Simulation summary

According to PBEsol on rescaled r²SCAN geometries, N trapped at a vacancy of Si in CoSi (space group P213) (remark: not checked against measurements) has a log₁₀ cv for 50% N trapping at 100 °C (cv in vacancies per host atom) of -27.5, a log₁₀ cv for 50% N trapping at 400 °C (cv in vacancies per host atom) of -15.3 and a log₁₀ cv for 50% N trapping at 800 °C (cv in vacancies per host atom) of -9.7.